## fourth intermediate in the aqueous cleavage of the Ge-N bond of GeF3-NHGe(OH)3 (a cluster model of the oxidised surface of a nitride of Ge) by H3PO4, 3 further explicit waters, etchant at 1 mol/L, associative path; at this point: adduct
B3LYP-D4/C-PCM results
Ge-N distance (bond to the leaving group): 2.027 Å

## fourth intermediate in the aqueous cleavage of the Ge-N bond of GeF3-NHGe(OH)3 (a cluster model of the oxidised surface of a nitride of Ge) by HF2⁻, 3 further explicit waters, etchant at 1 mol/L, associative path; at this point: adduct
B3LYP-D4/C-PCM results
Ge-N distance (bond to the leaving group): 2.041 Å
Ge-O distance (new bond): 1.892 Å
angle between the new bond and the bond to the leaving group: 91 degrees